Simulation summary

orthorhombic GaPt5Mn2 (110) (Cmmm) by r²SCAN -> surface energy per unit area 1.9 J/m²
tetragonal InAgS2, W incorporated on the Ag sublattice (WAg) by r²SCAN, against HSE06's band edges -> min(E_T − E_V, E_C − E_T) for the deepest defect level 0.52 eV, defect emission peak energy 0.81 eV, defect capture barrier E_b (classical) 1.21 eV
hexagonal SnGa4C4 (P6_3mc) by r²SCAN -> shear modulus G 101 GPa, elastic modulus 245 GPa
tetragonal Ca2GeN2 (P4_2/mbc) by r²SCAN -> cell volume per atom 16 Å³/atom
rhombohedral Dy2SeS (R3m) by r²SCAN -> bulk modulus B 93 GPa
rhombohedral Ti4C2ON (01-18) (R-3m) by RPBE (remark: on (01−18), next to C and Ti) -> ΔE‡(N2* dissociation, RPBE) 2.02 eV, RPBE activation energy for N2 dissociation from the gas phase 1.79 eV, RPBE dissociative adsorption energy of N2 (adjacent fragments) -0.17 eV, E_TS for N2 dissociation in RPBE 1.789 eV
CuPt-ordered AlGaAs2 (R3m) by HSE -> lowest antisite pair formation energy 0.01 eV
cubic Pt4GdCa (F-43m) by r²SCAN (remark: the magnetic order is undecided) -> magnetic moment 1.2 Bohr magnetons per atom
monoclinic CuHf2P (P2_1/m) by r²SCAN -> enthalpy of formation -0.9 eV atom⁻¹
monoclinic PtIrLa3 (C2/m) by r²SCAN -> enthalpy of formation -0.9 eV atom⁻¹
hexagonal PbAu2Sb (P-6m2) by r²SCAN -> enthalpy of formation -0.1 eV atom⁻¹
TiMoB2 (Amm2) by r²SCAN -> shear modulus G 226 GPa, elastic modulus 533 GPa